H3O⁺-mediated hydrolysis of the Si–C bond of the SiC or SiCO model cluster SiF3-CH2CH2SiH3 in water, 3 further explicit waters, etchant at 1 mol/L, associative path; ωB97M-V/C-PCM//B3LYP-D4 (remark: this method missed its lab check; the change with temperature is unreliable; probably too high, as the hydronium must stay beside the bond); log10 of the reaction rate per bond in 1/s from the Eyring equation at 80 °C with 1 M etchant -18.1; log10 of the reaction rate per bond in 1/s from the Eyring equation at 160 °C with 1 M etchant -14.4
bare (0001) face of alpha-phase Al2O3, top Al atom (originally bonded to 3 O) carrying 3 Cl and 1 N2H4 (the surface has 3 H on its O atoms), 1.37 nm² cell; r2SCAN+rVV10 (remark: a state may be metastable); Bader charge q of the aluminum atom 2.50 e; summed ligand Bader charge -2.53 e; outward shift of the Al atom 1.80 angstrom; shortest bond distance from the Al atom to the surface 1.81 angstrom; number of bonds anchoring the aluminum atom to the surface that remain 1
amorphous gallium-zinc oxide (1:1 Ga:Zn), Zn atom (neighbours O at 1.92, 2.11 and 2.14 Å; H at 1.57 Å; nearest metal Ga at 2.85 Å; 1.57 Å from the defect) at an O vacancy holding one H (charge -1; as H on metal; the missing O was bonded to 1 Ga and 2 Zn; nearest metals Zn at 1.5 Å, Zn at 2.1 Å, Ga at 2.7 Å, Ga at 2.9 Å and Ga at 3.4 Å); r2SCAN (remark: not checked against measurements; a learned potential made the glass; metals trap two of the electrons; without the cell's charged background, about 0.2 eV higher per unit of positive charge; with the core hole its sign may differ); initial-state ΔBE(Zn 1s) vs. the Zn mean in the defect-free film 0.63 eV; ΔE_B(Zn 1s, initial state) with respect to the same site in the defect-free cell 0.46 eV
strontium-doped tetragonal ZrO2 (space group P42/nmc) with Sr on 6.25% of its cation sites and compensating vacancies on 3.12% of its O sites, clamped to the polar phase's (001) plane at 0% biaxial strain, in its own lowest orientation, one quasi-random Zr30Sr2O62 cell; r2SCAN+rVV10 (remark: this method missed its lab check; the tetragonal cell is distorted, and is tetragonal only on average); ΔE relative to the polar Pca2_1 film -0.9 meV per formula unit
adsorbate-free Rh(111) surface, ordered monolayer of the amine C10H6F17N (R-NH2 → RNH2*, R = 1H,1H,2H,2H-perfluorodecyl), 2.68 molecules per nm², 1 per cell; r2SCAN+rVV10 on rev-vdW-DF2 geometries (remark: not checked against measurements); monolayer formation energy per molecule from the uncoated substrate and the vapor (negative values favorable) -2.25 eV; work function of the bare surface 5.24 eV
interstitial H in amorphous In-Al-Zn oxide (In:Al:Zn = 3:1:2), mean over sites; HSE06 (remark: a learned potential made the glass; not checked against measurements; leaves out levels buried in the valence band, so may be too shallow; some of its traps are shallow in r2SCAN, and may ionise in a larger cell); occupied KS defect state energy referenced to the conduction-band minimum in the -1 charge state, as OH beside two trapped electrons -0.72 eV
bare Si(100) p(2x2) slab with tilted dimers, one impact of a neutral 50 eV Ar atom, incident along the normal, on a line that passes 1.31 Å from Si 0.7 Å below the top and 0.90 Å from Si 1.4 Å below the top, slab at 0 K, at the moment of the greatest force on the projectile; PBEsol on r2SCAN geometries (remark: not checked against measurements; one trajectory, not a mean); potential energy relative to the slab at rest and the projectile at infinity 18.80 eV
amorphous SiO2 with 4.1 OH per nm², etch step (*O)SiCl3 + Cl2(g) → *OCl + SiCl4(g) (Cl2 breaking the last Si-O back bond; once the site has reacted with 2 HCl), at the Si that starts bonded to O at 1.61, Cl at 2.01, Cl at 2.03 and Cl at 2.04 Å, whose 1.61 Å bond breaks, 1.45 nm² cell; HSE06-D3(BJ)//r2SCAN+rVV10 (remark: not checked against measurements; one patch of a glass that a learned potential made; one site of one small amorphous model; the surface is metastable, as it has a lower form); reactant adsorption energy (negative if bound) -0.25 eV; relative energy of the separated products (separated reactants = 0) 1.50 eV; energy of the separated products relative to the separated reactants for the best site found 1.39 eV; energy change on forming the adsorbed products from the separated reactants 1.07 eV; desorption energy E_des of the volatile product 0.43 eV